We ran B3PW91 on SnAsS₃ (space group C2/m) and found that its calculated min. direct gap is 2.505 eV and its optical transition energy (median) is 5.024 eV.
When LuSeCl (space group Pmmn) is calculated with PET-OMat-S+D3(BJ) (machine-learned potential) (remark: without LO-TO splitting), the top zone-centre optical mode is 250 1/cm.
When Ta2CN (space group P4/mmm) is calculated with MACE-MPA-0 (machine-learned potential), the ΔE (vs. P3m1 phase) is -327.3 meV per atom.
When Hf₂S₃ (space group C2/m) is calculated with DFT-HSE06, the mean atomic volume is 19.7 Å3/atom.